{"formula": "bulk diffusion of Re in Ir", "xc": "PBEsol", "remark": "the same calculation in r2SCAN missed its lab check", "energy of the substitutional Re above the most stable state of Re there [eV]": 0.00}